DFT results

the gas-phase oxidative addition Rh(C2H4)Cp + CH3CH2I → Rh(C2H4)(C2H5)CpI was studied in transition-state theory with Eckart tunneling on PW6B95-D3(BJ)//ωB97X-D3(BJ) (remark: the same calculation in ωB97M-V missed its lab check on rates; may be far slower at low pressure; backside and radical paths weren't searched), where its log10(k$_∞$/cm³ molecule⁻¹ s⁻¹) at 100 °C equals -16.2, its log10(k$_∞$/cm³ molecule⁻¹ s⁻¹) at 200 °C equals -16.0, its log10(k$_∞$/cm³ molecule⁻¹ s⁻¹) at 300 °C equals -15.9 and its log10(k$_∞$/cm³ molecule⁻¹ s⁻¹) at 400 °C equals -15.7.